When C8H18N2O4 (C2/m) (at 1.5 GPa) is calculated with AK13, the theoretical lowest direct band-gap energy E_dir is 5.661 eV.